Simulation summary

compound; case; theory; remark; result
α-cristobalite SiO2(101) with 4.9 single Si-OH groups per nm²; etch step (*O)3SiF + F2(g) → (*O)2SiF2 + *OF (F2 breaking the Si-O back bond), surface unit cell of 1.63 nm²; rev-vdW-DF2//r2SCAN+rVV10; not checked against measurements; "adsorption energy before reaction (negative if bound) -0.22 eV; reaction energy (from the separated reactants to the product) -1.21 eV"
Mo adatom on Al/Mo-terminated A15 Mo3Al(100); lowest-energy termination, no surface reconstruction; DFT-PBEsol; "the same calculation in r2SCAN missed its lab check on pure metals' adatoms; a lower path may exist; this ideal face wouldn't be stable in equilibrium"; "migration barrier (along the faster of two perpendicular surface axes) 2.18 eV; activation energy of diffusion, formation plus migration (along the faster of two perpendicular surface axes, stoichiometric crystal at 300 °C) 2.91 eV; migration barrier (along the slower of two perpendicular surface axes) 2.35 eV; activation energy of diffusion, formation plus migration (along the slower of two perpendicular surface axes, stoichiometric crystal at 300 °C) 3.08 eV"
gaseous Ti(OiPr)3; name: triisopropoxotitanium; ωB97M-V//ωB97X-D3(BJ); -; "Ti 3d share of the extra electron's orbital in the relaxed anion 68 %; Ti 4s share of the extra electron's orbital in the relaxed anion 27 %; root-mean-square radius of the extra electron's orbital in the relaxed anion 1.8 Å"
splitting of surface-bound SiCl into adsorbed chlorine and silicon atoms on Co(0001); -; rev-vdW-DF2; -; "Si-Cl distance in the transition state (breaking bond) 2.42 Å; magnitude of the transition state's imaginary frequency (rigid slab) 68 cm-1; net Bader charge on the adsorbate in the transition state -0.02 e; zero-point correction to the forward barrier -0.02 eV"
NH3 adsorbed on the Ru(0001) surface with 1.9 preadsorbed Cp ligands per nm²; 1.59 nm² surface supercell; rev-vdW-DF2; -; "net Bader charge on the adsorbate 0.10 e; work function change on adsorption -0.33 eV; highest harmonic wavenumber of the adsorbate 3427 cm-1"
gaseous bis(acetylacetonato)tin (Sn(acac)2); "O atom (bonded to C and Sn; one of 4 alike), gas phase, single molecule"; PBEsol ΔSCF on r2SCAN+rVV10 geometries; -; "core-level O 1s binding energy (from the vacuum level, calibrated to one measured line) 536.78 eV; core-level O 1s binding-energy shift (relative to O bonded to 2 H in gaseous H2O) -3.12 eV"
unsupported 8-cation-layer Hf0.5Zr0.5O2 (-101) slab cleaved from the monoclinic P21/c phase; layered Hf/Zr ordering, 1 adsorbed HCl per face, 35 Å² surface cell; r2SCAN+rVV10; not checked against measurements; "change from the bulk in the spacing between cation layers 1 and 2 (counted from the surface, mean of both faces) -5.4 %; change from the bulk in the spacing between cation layers 2 and 3 (counted from the surface, mean of both faces) 3.5 %; change from the bulk in the spacing between cation layers 3 and 4 (counted from the surface, mean of both faces) 0.4 %; change from the bulk in the spacing between cation layers 4 and 5 (counted from the surface, mean of both faces) 0.0 %"
single N2 molecule in an interstitial position in amorphous 5:1 In-Zn oxide; EF = EC, N2 gas reference, site bordering a void, molecular N2 for q = 0, one N without metal bonds, the other with N–In bond length 2.61 Å; hybrid DFT (HSE06); "a learned potential made the glass; not checked against measurements; without dispersion; one site in one model"; formation energy (charge 0) 1.24 eV